Computed values

r2SCAN+rVV10 run on (001) InSbSe surface [Pnma] finished: γ_surf = 0.46 J/m²
r2SCAN+rVV10 run on (11-1) Zr5N2 surface [C2/c] finished: γ_surf = 2.25 J/m²